According to r²SCAN+rVV10 with HSE06 band edges, a bcc Na(100) contact to hexagonal KSnAs(10-10) (remark: this method failed a lab check: a barrier's change between two metals on one substrate) has an Ec − EF at the interface of 0.720 eV and an EF − Ev at the interface of 0.141 eV. According to r²SCAN+rVV10 with HSE06 band edges, the trigonal CaIr2P2(10-10)/trigonal HfS2(0001) heterointerface has a barrier height for holes going from CaIr2P2 to HfS2 of 1.44 eV and a barrier height for electrons going from HfS2 to CaIr2P2 of 0.266 eV. At the r²SCAN+rVV10 with HSE06 band edges level, the orthorhombic OsP2(010)/tetragonal Ba4Sb2O(101) heterointerface shows a barrier height for holes going from OsP2 to Ba4Sb2O of -0.451 eV and a barrier height for electrons going from Ba4Sb2O to OsP2 of -0.0301 eV. At the r²SCAN+rVV10 with HSE06 band edges level, Fm-3m TiN(100) on Pmn21 Te2SO7(010) (remark: this method failed a lab check: a barrier's change between two metals on one substrate) shows an Ec − EF at the interface of 2.40 eV and an EF − Ev at the interface of 2.43 eV. At the r²SCAN level, a Bi/Ge(001) Schottky junction shows a specific interface energy γi of 0.487 J m-2. At the r²SCAN+rVV10 level, β-YSF(0001)/InSe(0001) [P6_3/mmc] shows an ideal work of separation of 0.347 J m-2, a shortest nearest-neighbor distance across the interface of 3.15 angstrom and an interface dipole potential step ΔV of 0.735 eV. According to r²SCAN+rVV10 with HSE06 band edges, the trigonal AgScSe2(10-12)/tetragonal TeO2(100) heterointerface has a barrier height for holes going from AgScSe2 to TeO2 of 2.52 eV and a barrier height for electrons going from TeO2 to AgScSe2 of -0.256 eV. At the r²SCAN+rVV10 level, cubic KMgF3(110)/tetragonal AgAlS2(101) shows an ideal work of separation of 1.14 J m-2, a shortest nearest-neighbor distance across the interface of 1.79 angstrom and an interface dipole potential step ΔV of -1.56 eV. At the r²SCAN+rVV10 level, the PdTe bilayer (remark: this method failed a lab check: work of separation) shows a W_sep of 0.847 J m-2. According to r²SCAN, La3Pb in Pm-3m has a G-modulus of 23 GPa and an elastic modulus (E) of 58 GPa. At the r²SCAN+rVV10 level, cubic ZnSe(100)/tetragonal SrMoO4(001) shows an ideal work of separation of 0.759 J m-2, a shortest nearest-neighbor distance across the interface of 2.18 angstrom and an interface dipole potential step ΔV of 1.07 eV. At the HSE06 + spin-orbit coupling level, a Si0.6875Ge0.3125/Si0.46875Ge0.53125 heterostructure, strained to Si (001) shows a barrier height for electrons going from Si0.6875Ge0.3125 to Si0.46875Ge0.53125 of 0.0872 eV, a barrier height for holes going from Si0.6875Ge0.3125 to Si0.46875Ge0.53125 of -0.225 eV, a calculated band gap of Si0.6875Ge0.3125 of 0.896 eV and a calculated band gap of Si0.46875Ge0.53125 of 0.758 eV.